Computed values

According to r2SCAN+rVV10, a Cl atom (bonded to Si, and to Ge of the surface) of intact adsorbed Si2Cl6 on bare Ge(100), with buckled dimers (p(2×2)) (coverage 0.78 per nm²) (remark: at best metastable, as a reacted form is lower) has a bond distance R(Cl–Si) of 2.21 angstrom, a Cl(adsorbate)-Ge(surface) bond distance of 2.50 angstrom and a height above the topmost non-hydrogen atom of the adsorbate-free surface of 1.7 angstrom.
At the r2SCAN+rVV10 level, a Cl atom (in Cl5Si2; bonded to Si, and to Hf of the surface) of reacted Si2Cl6 (split into Cl5FSi2 (with F from the slab, on Hf) and Cl (on Hf)) on amorphous HfO2 with 6.7 F atoms/nm² (coverage 0.84 per nm²) (remark: one small patch, and a learned potential made the glass; the surface is metastable, as it has a lower form; other products may be lower) shows a bond distance R(Cl–Si) of 2.07 angstrom, a Cl(adsorbate)-Hf(surface) bond distance of 3.06 angstrom and a height above the topmost non-hydrogen atom of the adsorbate-free surface of -0.6 angstrom.
According to r2SCAN+rVV10, a Cl atom (bonded to Si, and to Ru of the surface; one of 2 alike) of intact adsorbed SiMe2Cl2 on pristine Ru(0001) (coverage 0.99 per nm²) (remark: at best metastable, as a reacted form is lower) has a bond distance R(Cl–Si) of 2.09 angstrom, a Cl(adsorbate)-Ru(surface) bond distance of 2.62 angstrom and a height above the topmost non-hydrogen atom of the adsorbate-free surface of 2.6 angstrom.
At the r2SCAN+rVV10 level, a surface Cl atom (bonded to Si of the adsorbate; 2.4 Å above the adsorbate-free surface's top heavy atom) beside reacted trisilylamine (split into ClH8NSi3 (with Cl from the slab, with no bond to the surface) and H (on Ge)) on (100)-oriented Si0.5Ge0.5 in the 2×1 dimer reconstruction with one chemisorbed Cl at every dimer atom (coverage 0.82 per nm²) (remark: one random arrangement of the alloy; other products may be lower) shows a Cl–Si(ads) bond length of 2.07 angstrom.
At the r2SCAN+rVV10 level, a Cl atom (in Cl2Si; bonded to Si; one of 2 alike) of reacted SiH2Cl2 (split into Cl2Si (on Pt) and 2 × H (on Pt)) on bare Pt(111) (coverage 0.94 per nm²) (remark: other products may be lower) shows a bond distance R(Cl–Si) of 2.05 angstrom and a height above the topmost non-hydrogen atom of the adsorbate-free surface of 3.2 angstrom.